Relaxed structures from a DFT study of a Ge vacancy near the interface of HfO2/SiO2 on Si0.75Ge0.25(001) strained to Si

They can include metastable forms and reference structures, such as a clean host or a free molecule. Learned potentials proposed many of the starting structures, and made any amorphous part.

A periodic cell (Ge43H8Hf66O260Si200, charge -2), relaxed in HSE06:
577
Lattice="10.8885 10.8885 0 -10.8885 10.8885 0 1.0626 -0.3853 38.1647" pbc="T T T"
O -2.575 8.08 0.139
O -8.427 8.914 0.054
O -8.033 13.448 0.059
O 2.811 13.71 0.107
O -2.621 18.999 0.143
Si -1.444 9.235 0.238
Si 4.004 14.826 0.249
Si 1.982 7.014 0.325
Si 4.047 9.356 0.306
Si -9.268 12.386 0.272
Si -6.883 14.594 0.262
Si -1.46 20.135 0.262
H -6.812 10.645 0.441
Si 1.59 12.661 0.354
Si -3.717 17.842 0.428
Si 1.978 18.266 0.367
Si -1.713 3.516 0.528
Si -3.769 7.007 0.46
Si -3.449 12.629 0.542
Si 7.474 12.698 0.524
Si -1.809 14.399 0.523
Si -8.172 10.344 0.953
Ge -5.521 8.315 1.409
Si 0.229 8.106 1.524
Ge 2.816 10.943 1.546
Si 3.025 5.403 1.633
Si 5.645 13.693 1.623
Si 3.074 16.559 1.609
Si 0.128 18.985 1.613
Ge 0.128 2.618 1.729
Ge -2.59 5.368 1.714
Ge 5.555 8.145 1.661
Si -2.427 10.877 1.674
Si 8.458 10.924 1.664
Si -5.3 13.516 1.688
Ge 0.042 13.651 1.785
Ge -2.653 16.219 1.756
Si -6.801 12.032 2.815
Si -9.305 9.496 2.898
Ge -3.975 9.504 2.915
Si 4.284 12.263 2.932
Ge 1.556 15.171 2.937
Ge 1.538 4.113 3.012
Si -1.097 6.75 2.969
Si 1.502 9.509 2.969
Ge 6.982 9.583 2.994
Si -1.163 17.607 3.002
Si -3.959 4.08 3.143
Si 4.293 6.733 3.097
Si -6.43 6.839 3.068
Si -4.046 14.905 3.133
Si -1.119 1.248 3.175
Si -1.147 12.152 3.166
Ge -2.515 8.148 4.322
Si -7.939 8.16 4.323
Si -5.331 10.913 4.305
Ge -7.912 13.534 4.327
Ge 2.908 13.648 4.316
Si -2.538 2.682 4.416
Si 0.186 5.454 4.418
Si 2.891 8.165 4.354
Si -10.569 10.814 4.424
Si 5.584 10.92 4.378
Si -2.571 13.568 4.422
Si 0.18 16.368 4.445
Ge -2.519 19.018 4.373
Si -5.236 5.454 4.513
Si 0.24 10.826 4.469
Si -5.267 16.319 4.518
Si 1.546 6.814 5.734
Si -6.606 9.529 5.738
Si -3.952 12.198 5.71
Si 6.973 12.232 5.741
Si 1.575 17.732 5.715
Si -1.112 20.383 5.731
Si -1.166 4.067 5.779
Si 4.231 4.06 5.774
Si -3.845 6.808 5.818
Si 7.008 6.798 5.828
Si -1.165 9.487 5.757
Si 4.261 9.521 5.754
Si -9.297 12.24 5.794
Si 1.577 12.256 5.772
Si -1.176 14.949 5.77
Si 4.259 14.973 5.764
Si 0.204 2.704 7.149
Ge 2.894 5.453 7.146
Si -5.243 8.175 7.145
Si -7.928 10.899 7.149
Ge -2.551 10.868 7.111
Si 2.946 10.918 7.144
Ge 8.372 10.859 7.101
Ge -5.283 13.57 7.121
Si 0.194 13.597 7.15
Ge 5.601 13.58 7.13
Ge 2.897 16.348 7.135
Si -2.488 5.449 7.167
Ge 0.169 8.121 7.152
Si 5.634 8.174 7.161
Si -2.496 16.332 7.164
Ge 0.189 19.009 7.151
Si -1.159 1.344 8.506
Ge -3.904 4.098 8.529
Si 1.53 4.083 8.537
Si -6.578 6.796 8.519
Si 4.298 6.794 8.531
Ge -9.327 9.548 8.53
Si -3.892 9.512 8.543
Ge 1.554 9.548 8.522
Si 7.01 9.514 8.533
Si -1.167 12.227 8.503
Ge -3.908 14.976 8.526
Si 1.534 14.974 8.526
Si -1.171 6.774 8.59
Si -6.606 12.232 8.569
Si 4.284 12.231 8.57
Si -1.169 17.664 8.576
Si 2.939 2.77 9.885
Si -5.273 5.449 9.929
Si 0.201 5.426 9.943
Si 5.618 5.446 9.929
Ge -7.931 8.15 9.938
Si -2.539 8.164 9.927
Ge 2.952 8.158 9.941
Si 8.355 8.162 9.922
Si -5.206 10.894 9.92
Si 0.133 10.87 9.895
Si 5.689 10.891 9.915
Si 11.026 10.87 9.896
Ge -2.537 13.562 9.934
Ge 8.349 13.562 9.933
Si 2.936 13.66 9.881
Si 0.201 16.314 9.934
Si 1.542 1.375 11.114
Si 1.542 12.261 11.11
Si -1.195 4.09 11.269
Si 4.296 4.093 11.341
Si -3.917 6.81 11.263
Si 1.553 6.789 11.318
Si 6.974 6.81 11.26
Si -6.522 9.536 11.271
Si -1.205 9.524 11.336
Si 4.371 9.536 11.27
Si 9.685 9.525 11.334
Si -1.192 14.979 11.265
Si 4.295 14.981 11.339
Si 1.555 17.674 11.313
Si -3.896 12.209 11.384
Si 6.992 12.209 11.383
Ge 0.163 2.637 12.532
Ge -7.941 10.972 12.49
Ge 2.951 10.974 12.487
Ge 0.164 13.525 12.529
Ge -2.569 5.458 12.67
Si 2.97 5.518 12.693
Ge -5.211 8.169 12.735
Si 0.195 8.163 12.669
Ge 5.68 8.167 12.734
Si -5.238 13.602 12.747
Si 5.649 13.602 12.745
Ge -2.566 16.346 12.667
Si 2.969 16.404 12.692
Si 0.197 19.05 12.665
Si -2.558 10.845 12.788
Si 8.33 10.843 12.786
Ge 1.555 4.057 13.871
Si -9.256 9.574 13.861
Si 1.636 9.576 13.859
Ge 1.556 14.944 13.871
Si -1.162 6.831 14.058
Si -6.613 12.204 14.056
Si -1.127 12.187 14.051
Si 4.276 12.204 14.056
Si 9.759 12.186 14.053
Si -3.914 14.977 14.137
Si 6.972 14.976 14.138
Si -1.16 17.719 14.055
Si 4.23 6.896 14.177
Si 4.228 17.785 14.176
Ge -3.86 9.501 14.334
Ge 7.029 9.5 14.333
Si 2.629 2.483 15.219
Si 0.008 5.191 15.208
Si 2.63 13.371 15.219
Si 0.009 16.08 15.207
Si 0.541 0.161 15.284
Si -2.194 2.952 15.3
Si -7.639 8.757 15.334
Si 3.252 8.758 15.334
Si 0.544 11.051 15.283
Si -2.191 13.843 15.298
Si -5.05 5.743 15.436
Si 5.842 5.742 15.436
Si -5.841 10.404 15.373
Si 5.049 10.405 15.372
Si -2.644 7.81 15.618
Si 8.247 7.81 15.616
O 1.556 1.363 15.73
O 1.557 12.251 15.732
O -1.092 4.083 15.779
O -1.09 14.974 15.779
O -3.828 6.727 15.893
O 7.063 6.726 15.892
H 0.762 5.797 16.325
H 0.763 16.688 16.324
O 3.054 3.274 16.575
O -2.732 13.085 16.646
O 8.154 13.084 16.649
O 3.057 14.163 16.574
O 0.303 10.237 16.695
O 0.303 21.126 16.698
O 2.48 8.648 16.817
H -5.604 10.828 16.784
H 5.288 10.829 16.783
O 2.48 19.536 16.817
O 5.132 5.373 16.862
O 5.128 16.265 16.862
O -1.993 8.053 17.118
O -1.989 18.942 17.115
Si 1.279 9.358 17.663
Si 1.279 20.246 17.664
Si 2.588 3.368 18.113
Si -3.024 13.593 18.148
Si 2.588 14.257 18.112
O -4.417 14.412 18.085
O 6.471 14.418 18.085
O 1.07 3.974 18.238
O -0.846 5.907 18.178
Si 7.862 13.595 18.15
O 1.07 14.862 18.236
O -0.846 16.795 18.177
Si 5.315 4.634 18.272
Si 5.312 15.525 18.272
Si -1.096 7.496 18.354
O 0.334 8.248 18.366
Si -1.096 18.384 18.352
O 0.335 19.134 18.366
O -1.663 3.464 18.636
O -1.661 14.352 18.636
O 3.825 4.204 18.78
Si -0.386 4.48 18.804
O -8.932 10.257 18.832
O 1.956 10.258 18.831
O -8.224 12.787 18.755
O 2.665 12.788 18.754
O 3.823 15.094 18.78
Si -0.385 15.368 18.804
O -3.4 12.365 19.107
O 7.481 12.371 19.113
O -4.957 5.566 19.45
O 5.938 5.562 19.449
Si -8.838 11.633 19.68
Si 2.052 11.634 19.678
O -1.862 7.751 19.792
O -1.865 18.637 19.789
O 0.546 1.248 20.052
O -4.228 10.072 20.137
O 6.656 10.074 20.14
O 0.548 12.138 20.052
O -0.177 4.704 20.38
Si -3.36 11.432 20.407
Si 7.524 11.433 20.41
O -0.175 15.591 20.38
O -1.773 11.134 20.636
O 9.112 11.133 20.631
Si -4.519 5.185 20.962
O -7.979 11.459 21.032
O 2.911 11.461 21.031
Si -4.513 16.074 20.963
Si -0.509 1.021 21.224
O -3.078 4.532 21.249
Si -0.505 11.912 21.228
O -3.073 15.42 21.252
Si -1.695 7.984 21.388
Si -1.692 18.872 21.384
Hf -4.899 8.792 21.457
Hf 5.992 8.793 21.462
O -5.62 15.055 21.601
O 5.266 15.052 21.602
O -4.524 6.656 21.665
O 6.371 6.658 21.663
O 3.236 5.765 21.836
O -0.542 8.943 21.797
O -3.837 12.106 21.787
O 7.052 12.104 21.793
O 3.24 16.652 21.841
O -0.533 19.829 21.783
Hf -1.187 4.458 21.987
O 4.146 8.231 22.033
Hf -1.18 15.348 21.99
O -0.864 2.407 22.064
O -6.743 8.231 22.051
O -0.858 13.297 22.068
O -1.581 6.569 22.23
O -3.046 8.552 22.199
O 7.85 8.553 22.201
O -1.575 17.459 22.23
O 2.844 3.153 22.336
O 1.552 7.712 22.319
O 2.844 14.039 22.338
O 1.551 18.593 22.325
Si 3.877 4.375 22.359
Si 3.877 15.261 22.363
O 0.148 0.276 22.505
Si 3.012 7.197 22.535
O 0.157 11.168 22.507
Si 3.011 18.08 22.544
O -5.478 10.257 22.736
O 5.413 10.256 22.744
Hf -7.764 11.926 22.939
Hf 3.127 11.928 22.937
O 0.378 4.806 23.311
Hf 0.696 9.24 23.303
O 0.383 15.692 23.32
Hf 0.692 20.125 23.301
O -8.301 9.959 23.449
Hf -3.321 6.633 23.488
O 2.595 9.962 23.452
Hf -3.313 17.525 23.488
Hf -4.317 11.742 23.679
Hf 6.572 11.741 23.686
O -6.005 12.828 23.729
O 4.882 12.825 23.737
O 1.575 1.824 23.882
O 1.583 12.712 23.893
O 3.833 4.607 24.012
O -4.429 5.011 23.991
O 3.832 15.491 24.018
O -4.423 15.903 23.988
Hf -0.46 1.545 24.119
O -2.044 4.868 24.111
Hf -0.454 12.436 24.125
O -2.039 15.757 24.113
O 3.348 7.22 24.207
O -5.015 7.61 24.211
O 5.876 7.613 24.205
O -2.486 12.873 24.164
O 8.397 12.874 24.165
O 3.345 18.102 24.215
Hf 1.834 3.834 24.339
Hf -6.449 9.198 24.29
Hf 4.441 9.201 24.297
Hf 1.836 14.722 24.351
O 0.568 7.834 24.83
O 0.568 18.719 24.832
Hf -0.471 6.037 24.891
O -2.167 7.444 24.939
O -0.248 10.617 24.906
O 10.63 10.612 24.899
Hf -0.469 16.924 24.901
O -2.166 18.329 24.948
O -4.673 10.163 25.051
O 6.217 10.161 25.061
Hf 5.037 5.923 25.152
O -7.184 11.226 25.221
O 3.709 11.221 25.237
Hf -3.397 14.5 25.178
Hf 7.489 14.5 25.181
Hf 5.033 16.809 25.162
O 0.109 3.069 25.421
O 0.114 13.955 25.433
O 1.37 5.489 25.614
O 1.372 16.377 25.626
O -4.32 12.572 25.681
O 6.567 12.572 25.689
Hf -6.358 13.082 25.863
Hf 4.53 13.077 25.875
O 2.708 3.01 26.05
O 2.71 13.9 26.068
O -5.31 14.9 26.088
O 5.577 14.899 26.097
Hf 2.152 7.319 26.179
O -7.187 8.781 26.189
O 3.706 8.776 26.193
Hf 2.153 18.207 26.188
O -4.193 6.271 26.488
O 6.693 6.276 26.492
O 3.75 6.028 26.668
O -2.283 9.778 26.682
O 8.605 9.767 26.689
O 3.751 16.92 26.683
O -1.105 6.005 26.765
O -1.102 16.895 26.776
Hf -2.588 7.586 26.941
Hf 6.823 10.649 26.924
Hf -4.069 10.656 26.912
O 1.449 0.777 27.006
Hf 8.3 7.582 26.952
O 1.282 9.125 27.04
Hf -0.363 10.43 26.963
Hf 10.523 10.433 26.958
O 1.459 11.664 27.029
O 1.274 20.012 27.04
O -2.907 3.76 27.072
Hf -7.878 10.477 27.071
Hf 3.017 10.471 27.085
O -2.906 14.65 27.069
O -0.969 1.461 27.203
O -0.956 12.348 27.214
Hf 0.932 2.715 27.328
Hf 0.941 13.603 27.344
O -6.198 11.79 27.497
O 4.69 11.79 27.514
O -4.388 8.829 27.705
O 6.499 8.832 27.731
Hf -4.38 4.923 28.063
Hf -4.376 15.816 28.062
O 1.946 6.907 28.23
O -0.914 7.945 28.177
O 1.947 17.802 28.243
O -0.92 18.824 28.198
O -3.628 12.044 28.332
O 7.258 12.037 28.346
O -0.506 3.924 28.356
O -0.505 14.81 28.367
O 2.243 3.788 28.475
Hf -2.015 13.394 28.546
Hf 8.871 13.394 28.548
O 2.238 14.688 28.5
O -5.976 14.584 28.626
O 4.907 14.579 28.635
Hf 3.381 5.47 28.659
O -2.867 6.188 28.701
Hf 3.378 16.366 28.683
O -2.866 17.069 28.711
Hf -0.936 5.864 28.915
Hf -0.933 16.75 28.93
O -5.665 6.404 29.009
O 5.217 6.405 29.008
O -8.133 9.744 29.035
O 2.773 9.725 29.046
O -0.264 10.333 29.037
O 10.614 10.335 29.03
Hf 0.832 8.512 29.148
Hf 0.821 19.403 29.155
Hf -5.285 12.787 29.366
Hf 5.593 12.781 29.375
O 0.908 1.876 29.498
Hf -5.109 8.342 29.537
O 0.924 12.768 29.526
Hf 5.765 8.341 29.564
O -3.585 14.364 29.572
O 7.298 14.364 29.572
O -5.467 10.508 29.793
O 5.408 10.498 29.82
O -7.157 12.418 30.033
O 3.728 12.41 30.064
O 0.177 6.939 30.267
O 0.182 17.82 30.281
Hf 2.342 2.973 30.363
O -1.618 12.765 30.427
O 9.267 12.769 30.43
Hf 2.355 13.873 30.391
O 2.884 5.104 30.532
O -3.5 8.227 30.52
O 7.379 8.211 30.539
O 2.906 15.994 30.564
Hf -7.264 10.397 30.665
Hf 3.614 10.377 30.698
Hf 10.884 11.38 30.747
Hf 0.008 11.377 30.752
O -1.349 4.664 30.897
O -1.334 15.547 30.926
O -6.477 8.5 31.013
O 4.412 8.491 31.062
O 0.897 9.359 31.052
O 0.866 20.25 31.055
O -5.037 13.395 31.402
O 5.845 13.404 31.406
Hf -2.954 14.133 31.573
Hf 7.926 14.139 31.574
O 1.938 0.869 31.721
O 1.048 3.688 31.817
O 1.947 11.736 31.765
O 1.066 14.578 31.85
Si -0.318 4.502 32.121
Si -3.17 8.41 32.09
Si 7.719 8.401 32.106
O 3.503 3.389 32.213
O -3.821 4.932 32.244
Si -0.302 15.388 32.151
O -3.82 15.812 32.241
O -1.715 7.843 32.344
Hf 0.273 7.872 32.328
O 3.502 14.277 32.252
Hf 0.279 18.757 32.338
O 2.396 7.213 32.423
O -1.009 10.988 32.434
O 9.874 11 32.441
O 2.405 18.103 32.405
O -1.712 18.724 32.357
O 7.475 9.946 32.478
O -3.418 9.954 32.465
Hf 2.507 5.184 32.625
Si -6.065 13.491 32.673
Si 4.83 13.489 32.686
Hf 2.53 16.087 32.678
O 0.348 5.813 32.77
O -7.693 9.852 32.792
O -3.076 12.588 32.781
O 7.796 12.586 32.775
O 0.363 16.698 32.809
O -4.385 7.596 32.893
O 6.511 7.589 32.919
O 3.21 9.839 32.863
O -6.646 12 32.992
O 4.255 11.999 33.022
O 4.734 5.954 33.102
Hf 4.051 7.947 33.142
Hf -6.812 7.976 33.078
Si -2.478 11.132 33.089
Si 8.404 11.137 33.093
Si -8.16 11.369 33.117
O 4.732 16.856 33.099
O -1.15 3.593 33.21
Si 2.744 11.362 33.157
O -1.129 14.473 33.239
Si -4.508 5.948 33.261
Si 6.381 5.939 33.258
O -5.476 14.185 34.018
O 5.433 14.197 34.018
O 0.276 8.717 34.108
O 0.28 19.6 34.122
O 1.885 0.78 34.413
O 1.919 11.67 34.467
O 2.444 5.198 34.572
O 2.525 16.191 34.635
O -3.711 5.855 34.667
O -2.624 10.937 34.702
O 8.242 10.954 34.708
O -3.696 16.726 34.661
Si -0.927 3.429 34.885
Si -0.916 14.3 34.909
O 3.433 18.642 34.919
O 3.412 7.598 34.982
O 0.601 2.878 35.183
O 0.624 13.772 35.221
O 3.46 2.492 35.449
O -1.275 4.903 35.415
O -1.642 7.451 35.403
O -2.1 13.353 35.413
O 8.77 13.381 35.395
O -1.27 15.773 35.445
O -1.612 18.319 35.42
Si -0.153 8.124 35.548
O 3.478 13.426 35.472
Si -5.804 13.628 35.545
Si 1.922 1.931 35.574
Si 2.431 6.437 35.612
O -4.704 12.411 35.623
Si 1.953 12.84 35.604
Si 5.104 13.682 35.553
Si -2.407 16.929 35.645
Si 2.521 17.478 35.624
Si -0.131 19.017 35.569
Si -2.418 6.052 35.658
Si -3.096 12.096 35.728
Si 7.792 12.123 35.732
O 6.181 12.45 35.669
O 0.923 6.962 35.853
O 0.977 17.889 35.895
O -0.086 9.176 36.801
O -5.487 14.58 36.821
O 5.421 14.678 36.792
O -0.101 20.068 36.825
O 1.803 1.227 37.004
O 2.819 5.852 37.069
O -3.026 5.956 37.14
O 1.872 12.147 37.053
O -3.049 16.852 37.123
O 3.068 17.095 37.091
O -2.798 11.64 37.227
O 8.112 11.667 37.228
H -0.229 3.539 37.337
H 5.759 9.523 37.25
H -0.278 14.441 37.354
O 4.004 7.863 38.008
